Simulation summary

Compound; Space group; System; Theory; Remark; Result
Si DB backed by three Si atoms near the Si(001)/HfSiO₄ interface; -; 0.6 Å into the Si from interface 1, the upper (001) face of Si against HfSiO4, total charge 0, reaction: Si-H + H2O → Si-OH + H2; HSE06 + transition-state theory with a kT/h prefactor; "one path at one site in one model; not checked against measurements"; "lg(kf/s⁻¹), ZPE-corrected, at 125 °C -12.9; lg(kf/s⁻¹), ZPE-corrected, at 400 °C -2.1; log10 of the backward rate constant in s⁻¹, including ZPE correction, at 125 °C -6.3; log10 of the backward rate constant in s⁻¹, including ZPE correction, at 400 °C 1.8"
cubic Y2O3; Ia-3; Ge on Y's site next to a vacancy of O, charge 0, spin 1/2, on the Y site with 6 O at a mean 2.28 Å, about C1 symmetry, nucleus: O with 1 Ge at 1.92 Å and 3 Y at 2.32 to 2.43 Å, 1.92 Å from the atom with the most spin; HSE06 hybrid DFT; this charge is never the stable one; p-orbital spin population in the atom's PAW sphere 0.028 electrons
amorphous SiO_x network with stoichiometry x = 1.5 (represented by Si₄₄O₆₆); -; one NH3 molecule, at one cell's bottleneck, in a ring of 10 Si and 4 O atoms, centred 1.7 Å from the nearest atom of the undisturbed glass, closest contact H to O 1.98 Å; PBE0-D3(BJ) on r2SCAN+rVV10 geometries; "not checked against measurements; the glass is a bond-switching model; for the intact gas, which may also react with the glass; a lower path may be missing"; "overall permeation barrier along the optimal minimum-energy path (MEP) through the glass, referenced to the isolated gas species 0.53 eV; diffusion activation energy ED (maximum along the most favourable pathway through the glass, measured from the most stable site) 1.21 eV"
Co (cobalt); P6₃/mmc; pulled along [0001] under a steady isostatic pressure of 8 GPa, otherwise free to deform, stress and strain zeroed after pressurization; GGA-PBEsol; -; "true tensile stress at 1% strain 4.54 GPa; true tensile stress at 2.5% strain 10.8 GPa; true tensile stress at 5% strain 19.8 GPa; true tensile stress at 7.5% strain 27.4 GPa; true tensile stress at 10% strain 33.6 GPa"
a Ge dangling bond (backed by three Ge) with added F near the interface of nitrided GeO2 on Ge(001); -; 0.9 Å into the Ge from interface 2; HISS; "one site in one model; shallow levels aren't counted; a lower structure may be missing"; defect charge stable across the Ge bandgap 0.00 e
hydrolytic cleavage of the cadmium–sulfur bond of the CdS model compound Cd(OH)(H₂O)₂-SH by H2O in an aqueous medium; -; hydrolysis pathway, in pure water, 3 extra water molecules treated explicitly; r2SCAN-D4/SMD//B3LYP-D4; "this method missed its lab check; the change with temperature is unreliable; the metal has fewer neighbors than in many solids, so may react far more easily than its film; the metal may hold too few waters; ωB97M-V's barriers on metals are below measured ones"; "log10 k (Eyring, per bond, k in s⁻¹, 80 °C, pure water) 3.7; log10 k (Eyring, per bond, k in s⁻¹, 160 °C, pure water) 4.1"
pre-reaction complex of the gas-phase ligand exchange Hf(CH₃)₃Cl + Al(CH₃)₃ → Hf(CH₃)₄ + Al(CH₃)₂Cl; -; spin multiplicity 1; r2SCAN-D4//ωB97X-D3(BJ); not checked against measurements; relative enthalpy at 298 K (vs. separated reactants) -70.9 kJ mol⁻¹
amorphous mixed oxide of indium, gallium and zinc in the atomic proportions 3:2:1; -; "Ga atom (bonded to 4 O; 3.58 Å from the defect) at an O vacancy (charge +2; the missing O was bonded to 2 In, 1 Ga and 1 Zn; nearest metals In at 2.3 Å, In at 2.3 Å, Ga at 2.3 Å, Zn at 2.4 Å and Ga at 3.6 Å)"; r2SCAN meta-GGA; "not checked against measurements; a learned potential made the glass; includes a lasting rearrangement of the glass; without the cell's charged background, about 0.2 eV higher per unit of positive charge; with the core hole its sign may differ"; "initial-state ΔBE(Ga 1s) vs. the Ga mean in the defect-free film 0.31 eV; initial-state Ga 1s core-level shift (CLS) from the same atom's binding energy in the pristine structure 0.19 eV"
interstitial O near the interface of Hf0.5Zr0.5O2/SiO2 on Si(001); -; 1.7 Å into the amorphous Hf0.5Zr0.5O2 from interface 2, the first interface of SiO2 with Hf0.5Zr0.5O2, bonded to 1 Si + 1 Zr at charge -2; HISS; "one site in one model; shallow levels aren't counted; the defect moves or rebonds away from this site"; defect charge stable across the Si bandgap -2 e
monoclinic hafnium oxide; -; nearest-neighbor Al(Hf)–Cuᵢ pair, charge +1, spin 1/2, about C1 symmetry, nucleus: O with 1 Cu at 1.90 Å, 1 Al at 2.13 Å and 2 Hf at 2.18 to 2.25 Å, 1.9 Å from the atom with the most spin; HSE06 hybrid DFT; -; "smallest-magnitude principal value of the ¹⁷O hyperfine tensor -15.0 MHz; ¹⁷O principal hyperfine coupling constant (middle by magnitude) -15.1 MHz; ¹⁷O principal hyperfine coupling constant (largest in magnitude) -66.3 MHz; core-polarisation term of the isotropic ¹⁷O HFCC 13.7 MHz"
galena (PbS); Fm-3m; W on Pb's site; DD-RSH-CAM; "a further charge may be stable; this method missed its lab check"; lowest value of q among the stable charge states 0.00 e
OH-terminated amorphous InGaZnO₄ (6.9 OH nm⁻²); -; band of the O-H stretch of hydrogen-bonded OH bonded to Ga and In (one mode per cell) at the reacting site before the step O-SiH2(NHtBu)* + H2O → O-SiH2(OH)* + tBuNH2 (earlier: SiH2(NHtBu)2 binds at O-H and loses NHtBu as tBuNH2), cell area 1.2 nm²; GGA-PBEsol; "not checked against measurements; one small patch, and a learned potential made the glass; rough, from few k-points"; in-plane infrared intensity Ix + Iy per cell 2000 km/mol
Y,F-codoped polar orthorhombic Hf₀.₅Zr₀.₅O₂ (Pca2₁) with Y on 3.12% of cation sites and F on 1.56% of anion sites; -; fully relaxed, one Zr₁₆Hf₁₅YO₆₃F special quasirandom structure (SQS), single-domain, x_1 along the long axis and x_3 along P, with P referenced to fluorite; GGA-PBEsol; not checked against measurements; "piezoelectric modulus e33 -1.40 C/m2; piezoelectric modulus e31 -1.51 C/m2; piezoelectric modulus e32 -1.56 C/m2; piezoelectric modulus e15 -0.24 C/m2; piezoelectric modulus e24 0.72 C/m2"
aqueous [Ge(OH)₅]⁻ + C₂H₅NO₂ ⇌ [Ge(C₂H₃NO₂)(OH)₃]⁻ + 2 H₂O; -; ligand, in any protonation state: acetohydroxamate; PBE0-D3(BJ)/SMD//B3LYP-D4 with 12 explicit outer waters; not checked against measurements, and ωB97M-V/SMD's mean absolute error on binding constants is 2.5 log units; decimal logarithm of the equilibrium constant K at 25 °C 5.8
RuSi; Pm-3m; under a constant hydrostatic tension of 2 GPa, in tension along [100], other stresses relaxed, stress and strain counted from the hydrostatic state; r2SCAN meta-GGA; past the first instability in r2SCAN; "volumetric strain at a tensile strain of 8.8% 4.6 %; volumetric strain at a tensile strain of 10% 5.0 %; volumetric strain at a tensile strain of 10.9% 5.2 %; volumetric strain at a tensile strain of 12.5% 5.4 %; volumetric strain at a tensile strain of 15% 5.6 %"
CdI2-type hafnium disulfide; -; Ba(Hf) defect, chemical potentials referenced to the elemental phases; HSE06 hybrid DFT; "a lower state may be missing; a hybrid suits this metal reservoir poorly; not checked against measurements"; formation energy in the -2 charge state with the Fermi level at the valence band maximum 6.16 eV
Si(100)-(2×1), with one H on each dimer atom; -; reaction Si-H* + SiMe3(NHSiMe3) → Si-NHSiMe3* + SiHMe3 (ligand's swap with surface hydrogen), 1.18 nm² cell; HSE06-D3(BJ)//r2SCAN+rVV10; not checked against measurements; "energy barrier relative to the adsorbed reactants 1.87 eV; TS energy relative to isolated reactants 1.22 eV; reverse activation energy relative to the adsorbed products 1.86 eV; effective activation barrier E_eff (maximum height of any state above any preceding state, desorption included) 1.87 eV"
interfacial B in the Ir(111)/N-TaN(0001) coincidence interface (N-terminated TaN, WC structure type); -; solute coverage 1 atom per 1.02 nm², 16:13 coincidence cell, 13.9° rotation, TaN strained 2.7% and 2.7%; r2SCAN meta-GGA; "this method missed its lab check; an idealized interface, with no sites tried inside the TaN; the fracture surfaces are metastable"; "change in ideal work of separation per segregant atom, Rice-Wang thermodynamic model, segregant on the TaN fracture surface (negative if embrittling) -0.28 eV; W_sep(segregated) − W_sep(clean) per unit area, solute on the TaN fracture surface -0.04 J/m²"
α-cristobalite SiO₂(101) surface with 4.9 single silanol groups per nm²; -; "band of the Si-O stretch of O bonded to Hf and Si (mixed with the Hf-O stretch of O bonded to Hf and Si; one mode per cell) at the reacting site before the step Hf-O-H* + TiCl4 → Hf-O-TiCl3* + HCl (earlier: HfCl4 binds at O-H and loses Cl as HCl, then H2O replaces the grafted group's Cl with OH, releasing HCl (three times)), cell area 1.6 nm²"; GGA-PBEsol; "not checked against measurements; rough, from few k-points"; in-plane infrared intensity Ix + Iy per cell 33 km/mol
S diffusion in the fcc Ir matrix, away from grain boundaries; -; -; GGA-PBEsol; the same calculation in r2SCAN missed its lab check; "ΔE_sub of S relative to the most stable S state there 0.00 eV; ΔE(S_Ir–V_Ir) vs. the lowest-energy S configuration there 1.05 eV"
the transition state of the gas-phase oxidative addition Ru(C2H5)Cp(CO) + HBr → RuH(C2H5)CpBr(CO); -; singlet path; ωB97X-D3(BJ); -; "imaginary frequency ν‡ (absolute value) 635 cm-1; Σq_Hirshfeld (atoms of reactant 1) -0.15 e"
β-Si₃N₄(0001) surface with 6.0 NH₂/nm² and 6.0 NH/nm²; -; "reaction N-Ta(NH2)2(NMe2)2* + NH3 → N-Ta(NH2)3(NMe2)* + HNMe2 (co-reactant's ligand exchange; following N-H* + Ta(NMe2)5 → N-Ta(NMe2)4* + HNMe2 and then N-Ta(NMe2)4* + NH3 → N-Ta(NH2)(NMe2)3* + HNMe2 and then N-Ta(NH2)(NMe2)3* + NH3 → N-Ta(NH2)2(NMe2)2* + HNMe2; the grafted Ta is bonded to one NH of the surface), 1.50 nm² supercell"; HSE06-D3(BJ)//r2SCAN+rVV10; "not checked against measurements; includes a rearrangement after desorption"; desorption energy of the gas-phase product -0.16 eV
O atom in an interstitial position near the boundary between monoclinic HfO₂(001) and amorphous SiO₂; -; 0.3 Å into the monoclinic HfO2 from interface 2, bonded to 2 Si at charge +2, bonded to 2 Si at charge -2; HSE06 hybrid DFT; "one site in one model; the defect moves or rebonds away from this site; its depth differs with its charge; this method missed its lab check; includes rebonding"; "vertical charge-transition level from +1 to 0, measured from the m-HfO₂ valence-band maximum 3.35 eV; lattice relaxation energy following the vertical +1 → 0 transition 1.88 eV; ΔQ (+1/0) 6.6 amu^½ Å"
Al(CH₃)Cl* → AlCl* + CH₃* on Al-terminated Ni₂Al₃(10-11); -; -; harmonic transition-state theory on rev-vdW-DF2; "this method missed its lab check on barriers; the barrier may be too low, as DFT didn't follow the whole path"; "log10 kf(200 °C) in s⁻¹ 8.0; log10 kf(300 °C) in s⁻¹ 8.7; log10 kf(400 °C) in s⁻¹ 9.3; log10 of the reverse rate constant in s⁻¹ at 300 °C, per site at unit coverages 5.5"
amorphous mixed oxide of indium, gallium and zinc in the atomic proportions 1:3:6; -; "O atom (bonded to 2 Ga and 1 Zn; 3.37 Å from the defect) at interstitial H (charge -1; as a hydroxyl; nearest metals Zn at 2.5 Å, Ga at 2.5 Å, Zn at 2.5 Å, Ga at 2.7 Å and Zn at 3.0 Å)"; LAK on r2SCAN geometries; "such values missed their lab check; a learned potential made the glass; metals trap two of the electrons, and in HSE06 such forms are almost never as stable as charge +1; includes a lasting rearrangement of the glass"; ¹⁷O QCC (C_Q) 5.14 MHz
SnCl₄···(CH₃)₂NNH₂ reactant complex on the gas-phase protonolysis pathway to Sn(CH₃N(CH₃)NH)Cl₃ + HCl; -; spin multiplicity 1; r2SCAN-D4//ωB97X-D3(BJ); not checked against measurements; relative enthalpy at 298 K (vs. separated reactants) -83.6 kJ mol⁻¹
AlN (aluminum nitride); -; nearest-neighbor Ga(Al)–V(Al) pair, total magnetization (μB): 3 for q = 0, 2 for q = -1; HSE06 hybrid DFT; -; "ΔQ (0/-1) 1.12 amu^½ Å; maximum atomic displacement between charge states 0 and -1 0.08 Å"
Ge(100)-(2×1):H with H–Ge–Ge–H dimers; -; "Cl atom (in Cl3Si; bonded to Si; one of 3 alike) of the adsorbed product of the step Ge-H* + SiCl4 → Ge-SiCl3* + HCl, adsorbed at a surface density of 0.78 × 10¹⁴ per cm²"; r2SCAN ΔSCF on r2SCAN+rVV10 geometries; "its lab check passed, but had no case like this; the product may have lower forms"; Cl 2p3/2 binding energy (referenced to the vacuum level of the adsorbate-free surface, calibrated to one measured line) 204.35 eV
Pd₂Si (palladium silicide); P-62m; vacancy-mediated migration of tungsten, replacing palladium, with a palladium-site vacancy as its partner; r2SCAN meta-GGA; -; "Bader charge of W in the lowest-energy configuration 0.61 e; m_W, lowest-energy state 0 Bohr magnetons; relaxation volume Ω_rel of the lowest-energy state -5.4 Å^3; shortest W-Si distance in the lowest-energy state 2.55 Å; shortest W-Pd distance in the lowest-energy state 2.81 Å"
O_i at the (011) twin boundary in MnP-type NiSi; -; solute coverage of one atom per 0.66 nm²; GGA-PBEsol; not checked against measurements; segregation energy from its most stable form, which pushes one Ni off its site into an interstice, in bulk NiSi (negative if bound) (most stable site) -0.46 eV
tetragonal SrTiO₃(001) (clean, TiO₂-terminated); -; etch step CCl4(g) → CCl3 (on 2 Ti) + Cl (on 1 Ti), where the CCl3 is held only through its Cl, with no bond from its C to the surface (CCl4 breaking its C-Cl bond), 1.21 nm² surface cell; r2SCAN+rVV10; "not checked against measurements; a spin crossing wasn't calculated; the saddle may be that of another motion"; "activation barrier relative to the adsorbed state 1.06 eV; transition state energy with respect to the separated reactants 0.36 eV; reverse activation barrier, Ea,rev 0.11 eV; overall activation energy, taken as the largest climb from any state to a later one 1.06 eV"
pristine Pd(111); -; "Ga atom (in CH3Ga; bonded to C, and to 3 Pd of the surface) of reacted GaMe3 (split into CH3Ga (on Pd) and 2 × CH3 (on Pd)), adsorbed at a surface density of 0.95 × 10¹⁴ per cm²"; r2SCAN ΔSCF on r2SCAN+rVV10 geometries; "not checked against measurements; other products may be lower"; "work-function-corrected Ga 2p3/2 core-level shift relative to Ga bonded to 3 C in gaseous GaMe3 (adsorbate-free surface Φ added) -1.68 eV; initial-state part of the Ga 2p3/2 shift (relative to Ga bonded to 3 C in gaseous GaMe3, after adding the adsorbate-free surface's work function) 1.52 eV; final-state (screening) part of the Ga 2p3/2 shift (relative to Ga bonded to 3 C in gaseous GaMe3, after adding the adsorbate-free surface's work function) -3.20 eV"